DFT results

| crystal | symmetry | system | method | remark | result |
|---|---|---|---|---|---|
| α-cristobalite SiO$_2$(101) with a surface F concentration of 4.9 × 10¹⁴ atoms/cm² | - | etch step (*O)SiF3 + FNO(g) → *ONO + SiF4(g) (FNO breaking the last Si-O back bond; once the site has reacted with 2 HF), 1.63 nm² cell | r²SCAN+rVV10 | - | shift in the out-of-plane dipole per cell relative to the pre-step surface (positive toward vacuum, after reaction and loss of any volatile product) 0.31 e Å |
| amorphous InGaZnO4 | - | O atom (bonded to 1 In, 1 Ga and 2 Zn; 3.32 Å from the defect) at an O vacancy holding one H (charge -1; as H on metal; the missing O was bonded to 1 In, 1 Ga and 1 Zn; nearest metals Ga at 1.8 Å, Zn at 2.1 Å, In at 2.6 Å, Zn at 2.7 Å and Zn at 3.3 Å) | HSE06 on r²SCAN geometries | such values missed their lab check; a learned potential made the glass; it may ionize in a larger cell; metals trap two of the electrons, and in HSE06 such forms are almost never as stable as charge +1; includes a lasting rearrangement of the glass; the sign means little, as η is near 1 | C_Q (e²qQ/h) of ¹⁷O -1.53 MHz |
| clean (0001) surface of ruthenium | - | C atom (bonded to H and 2 N, and to Ru of the surface; one of 2 alike) of intact adsorbed 1,2,4-triazole, coverage 0.99 per nm² | r²SCAN+rVV10 | - | bond distance R(C–H) 1.08 Å; distance from C to its nearest bonded N neighbour 1.36 Å; longest C–N bond 1.37 Å; distance from adsorbate C to the bonded surface Ru atom 2.52 Å; perpendicular height above the outermost heavy atom of the adsorbate-free substrate 2.2 Å |
| Sn(NMe2)4 adsorbed on bare C54-TiSi2(001) | - | coverage 0.64 per nm², intact | r²SCAN+rVV10 | partly dissociated, with a bond stretched by over 18%; the thin slab distorts; the surface is metastable, as it has a lower form; at best metastable, as a reacted form is lower in r2SCAN+rVV10 | shortest adsorbate–surface Sn–Si distance 2.79 Å; shortest adsorbate–surface N–Ti distance 2.06 Å; largest Sn-N bond length change upon adsorption 0.472 Å; largest C-N bond length change upon adsorption 0.016 Å; largest C-H bond length change upon adsorption 0.011 Å |
| diamond cubic Si | - | In at a substitutional site ($\mathrm{In_{Si}}$), charge 0, spin 1/2, about Cs symmetry, nucleus: Si with 4 Si at 2.35 to 2.36 Å, 6.14 Å from the atom with the most spin, mean of 2 alike | HSE06 hybrid DFT | the cell is far too small for this state; the isotropic part lacks core polarization | weakest principal silicon-29 hyperfine coupling 1.22 MHz; ²⁹Si principal hyperfine coupling constant (intermediate in magnitude) 1.45 MHz; silicon-29 hyperfine interaction along the principal axis of strongest coupling -9.05 MHz |
| monoclinic HfO$_2$ | P2$_1$/c | interstitial O ($\mathrm{O_{i}}$), net spin 1 μB at charge -1 and 0 μB at charge -2 | r2SCAN meta-GGA | one charge is never the lowest (negative U); the host also self-traps holes; such energies were too low in their lab check | vertical photoionisation energy for hole release from charge state -1 3.13 eV |
| second transition state in the aqueous cleavage of the Si-C bond of SiF3-CH3 (a cluster model of a low-k organosilicate) by acid hydrolysis with H3O⁺ | - | 1 further explicit water, etchant at 1 mol/L, associative path; at this point: Si-O forms, Si-C breaks and H transfer | ωB97M-V/SMD//B3LYP-D4 | - | WBI of the Si–C bond to the leaving group 0.49; intrinsic atomic orbital partial charge on the central silicon atom 2.03 e; net atomic charge of the leaving C from IAO population analysis -0.89 e; Si-O Wiberg bond order (forming bond) 0.03 |
| bare Si0.5Ge0.5(100), with buckled dimers (p(2×2)) | - | surface Ge atom (bonded to 3 Si; level with the surface's top heavy atom) | r²SCAN+rVV10 | one random arrangement of the alloy | distance from Ge to its nearest bonded Si neighbour 2.44 Å; longest Ge–Si bond 2.50 Å |